Computed values

We ran r2SCAN+rVV10 on a threefold-coordinated Si atom (O_3≡Si•) near the interface of SiO$_2$ on Si(001) (model 2) (2.6 Å into the amorphous SiO2 from interface 1, total charge 0, reaction: Si• + NH3 → Si-NH2 + H) (remark: one path at one site in one model; the released atom ends up bonded, not free; an end point may not be fully relaxed; a higher saddle may be missing; more than one step, with one saddle converged; not checked against measurements) and found that its ΔE$_{TS}$ vs. DB⁰ + NH$_3$(g) is 0.62 eV.